Calculated properties

Formula, Symmetry, Case, Functional, Remark, Result
Pt2TaSe3Te3(010) surface, "Cm, monoclinic", 5.8-Å-thick slab, GGA-PBEsol, -, work function Φ 4.9 eV
Pb5Ba3O8, "I4mm, tetragonal", -, r²SCAN, doubtful: it includes the strain energy of another functional's geometry, energy relative to the composition-weighted average of PbO and BaO in their P4/nmm forms 2.473 meV atom⁻¹
Sn2TeSe6, C2/m, "sheet, 1 layer", TASK, -, CBM depth below vacuum 4.7 eV
Mo2GaB, P63/mmc, -, vdW-DF3-opt2, -, calculated energy band gap 0.0 eV
PbAgI3, "Cmc2_1, orthorhombic", "two-dimensional crystal, 2 monolayers", HSE12s, -, E_vac − E_VBM 6.9 eV
AgTaS2, "P6_3/mmc, hexagonal", "neutral Ta vacancy, 32-atom supercell, elemental reference states", r²SCAN+rVV10, -, E_f 4.8 eV
3R-AlCuO2, -, "Pd-for-Al substitution, on 1 of 13 sublattice sites", vdW-DF2, -, total spin moment per cell 1 μB; largest on-site spin moment 0.550 μB
4Hc-TaSe2, -, "Ge-for-Se substitution (site 2 of 4), with 12.5% germanium", MS2, -, DOS near E_F (about ±0.4 eV) 0.606 states/eV per atom